When a Cl dopant on an O site in monoclinic ZrO2 (charge +2, spin 1/2, on the O site with 3 Zr at a mean 2.09 Å, about C1 symmetry, nucleus: Zr with 7 O at 2.05 to 2.31 Å, 2.15 Å from the atom with the most spin) is calculated with PBEsol on HSE06 geometries (remark: this charge is never the stable one; the isotropic part lacks core polarization), the axial ⁹¹Zr hyperfine coupling b (A∥ = a + 2b) is 0.34 MHz.

When a pair made of an O vacancy and interstitial H in ordered Hf0.5Zr0.5O2 (space group Pc) (polar orthorhombic phase, Hf and Zr in alternate (001) planes, charge -2, spin 1/2, on the O site with 1 Hf and 2 Zr at a mean 2.11 Å, about C1 symmetry, nucleus: Zr with 1 H at 2.10 Å and 6 O at 2.10 to 2.75 Å, 3.17 Å from the atom with the most spin) is calculated with DD-PBE0 on HSE06 geometries (remark: hardly checked against measurements for such a metal; the orbital term is left out, and may be large; the isotropic part lacks core polarization), the axial ⁹¹Zr hyperfine coupling b (A∥ = a + 2b) is -9.35 MHz.

When a Zr vacancy in zircon-type ZrSiO4 (charge +1, spin 1/2, about C1 symmetry, nucleus: Zr with 8 O at 2.09 to 2.30 Å, 4.21 Å from the atom with the most spin) is calculated with DFT-HSE06 (remark: the state is in doubt; the isotropic part lacks core polarization), the axial ⁹¹Zr hyperfine coupling b (A∥ = a + 2b) is -0.14 MHz.